Within HSE06 on r2SCAN+rVV10 geometries, rock-salt CaO with 8 Be for Ca in 16 formula units (one quasi-random cell, stress-free) (remark: not checked against measurements; the rock-salt cell is probably only metastable; the rock-salt cell is partly reconstructed) is found to have an energy with respect to 0.5 rock-salt CaO + 0.5 wurtzite BeO of 347.0 meV per formula unit.